DFT results

Within transition-state theory on rev-vdW-DF2//r2SCAN+rVV10, the reaction aniline → NHPh* + H* (by N-H scission, opening one of the surface's Si-O bonds) on (101) surface of α-cristobalite SiO2 at a coverage of 4.9 NH2 nm⁻² (1.63 nm² surface unit cell, gas-phase pressure of 10 Pa) (remark: this method missed its lab check on sticking probabilities; the product can fall back, so it assumes a further step that takes 1 s; the slab has a lower form; the surface is metastable, as it has a lower form; with estimated vibrations) is found to have a log10 of the net rate per site in s⁻¹ at 150 °C, ignoring competing reactions of -23.3, a log10 of the net rate per site in s⁻¹ at 250 °C, ignoring competing reactions of -21.6, a log10 of the net rate per site in s⁻¹ at 350 °C, ignoring competing reactions of -20.4 and a log10 of the net rate per site in s⁻¹ at 450 °C, ignoring competing reactions of -19.5.